Computed values

scheelite-type NaO<sub>4</sub>Tc by GGA-PBE -> average volume per atom 14.9 Å³ per atom